## Ta2NbCo9 in #164, at p = 7.5 GPa
PBEsol results
electronic DOS in a window of about ±0.4 eV centered on the Fermi energy: 1.036 states/eV per atom

## hexagonal ZnIn2S4 in #186
r2SCAN+rVV10 results
remark: without LO-TO splitting
highest Γ-point phonon frequency: 385 cm-1

## TaCoAl4 in #166
PBEsol results
electronic DOS in a window of about ±0.2 eV centered on the Fermi energy: 0.653 states/eV per atom

## ordered In0.25Ga0.25Al0.5N in #82, at p = 5 GPa
PBEsol results
volume change: -2.599 %

## LaBrCl2 in #6, uniaxial strain ε = -3% along [100]
SevenNet-0 (machine-learned potential) results
V/N: 28.5 A^3/atom

## TaMo in #166
SCAN results
remark: doubtful: it includes the strain energy of another functional's geometry
formation energy: 0.23 eV/atom

## ordered Ge0.625Si0.375 in #156, uniaxial strain ε = -2.4% along [0001]
Tersoff (force field) results
remark: without LO-TO splitting
highest Γ-point phonon frequency: 507 cm-1

## hexagonal La2O3 in P-3m1
PBE results
remark: doubtful
me*: 1.34 m_e